an O vacancy near the SiO2/4H-SiC(1-100) interface (site in the amorphous SiO2 film, 4.4 Å off interface 1, CN = 2 (Si)) was studied in HISS (remark: one site in one model; shallow levels aren't counted), where its lowest-formation-energy charge state with the Fermi level at the valence band edge of 4H-SiC equals 2 e and its equilibrium charge state at E_F = E_C in 4H-SiC equals 0.00 e.